CoAg [R-3m] (at 4 GPa) was studied in PBEsol, where its density of states within about 0.2 eV of the Fermi level equals 1.133 states/eV per atom, its mean Fermi velocity equals 3.200 10⁵ m/s, its spin polarisation near the Fermi level equals -74.45 %, its largest spin moment on one atom equals 1.724 μB and its orbital moment of the most magnetic element equals 0.089 μB.